First-principles data

## InGaZnO4 (P2/m), Tc on Ga's site, Ga and Zn ordered in rows, charge 0, spin 2, about Cs symmetry, nucleus: Tc with 5 O at 2.00 to 2.20 Å, part of the defect and with the most spin
r2SCAN on HSE06 geometries results
remark: not checked against measurements
quadrupole coupling eQVzz/h of ⁹⁹Tc: 13.6 MHz